First-principles data

Sc2CF2 (P-3m1) | r2SCAN+rVV10 | atomic volume 12.2 Å³ per atom
Ti2CoAl2 (R3m) | EAM (force field) | softest optical mode frequency at q = 0 (negative if unstable) 67.23 1/cm